DFT results

crystal & symmetry & case & method & result \\
\hline
In2GaP2Sb & Cm & (010) surface, 6.3 Å film & HSE06 & ionization potential (IP) 5.33 eV \\
SnRh2Y & I4/mmm & substitutional indium impurity at the tin site (In_Sn), 1 in 8 & PBEsol & ΔE_sub 0.23 eV \\
WTiP2 & P-3m1 & - & HISS & N(E) within ~0.4 eV of EF 0.305 states/eV per atom \\
Zn3La4Si5 & P-6m2 & substitutional mercury impurity at the zinc site (Hg_Zn) (site 2 of 2), 1 in 9 & PET-OMat-S (machine-learned potential) & ΔE_sub 0.48 eV \\
Cu3SrGe2 (100) surface & C2/m & 14.2 Å film & r2SCAN & calculated bandgap 0.00 eV \\
AlInCu2S3Te & P1 & - & r2SCAN & volume per atom 21.8 Å^3/atom \\
Sn3Pd2Mg8 & Cmmm & - & LDA & N(E) within ~0.4 eV of EF 0.313 states/eV per atom \\
GaAl3Mg4S10 & Cm & - & r2SCAN+D3(BJ) & mass density 2.670 g/cm3; avg. NN distance rNN 2.320 Å; cell parameter a 30.96 Å; lattice parameter b 3.673 Å; unit cell dimension c 6.354 Å; β angle of the conventional unit cell 101.8 degrees \\
Mo2RuVO10 & P4 & neutral molybdenum vacancy (Vac_Mo), 28-atom cell & r2SCAN & average displacement of first-nearest-neighbor atoms away from the defect site 0.133 Å; maximum host-atom displacement Δr_max 0.686 Å \\
Pt2IrNb3 (101) surface & P4/mmm & 10.9 Å film & HSE06 & N(E) within ~0.2 eV of EF 0.697 states/eV per atom \\
Hf3Se (100) surface & I-4 & 10.8 Å film & MACE-MPA-0 (machine-learned potential) & surface energy 1.52 J m-2 \\
HgCd4S2Se3 (11-20) surface & R3m & 8.5 Å film & r2SCAN & electron affinity 4.35 eV \\
zinc carbodiimide & I-42d & substitutional cadmium impurity at the zinc site (Cd_Zn), 1 in 12 & PET-OMat-S+D3(BJ) (machine-learned potential) & ΔE_sub 0.74 eV \\
SrTiSb2 & R-3m & (11-20) surface, 4.1 Å film & WC & ionization potential (IP) 3.99 eV \\
boron monoselenide & - & neutral selenium vacancy (V_Se) in a sheet, 36-atom cell & TM & electron affinity 3.94 eV \\
Mg6SSe5 & C2/m & - & PBEsol & incompressibility 67 GPa \\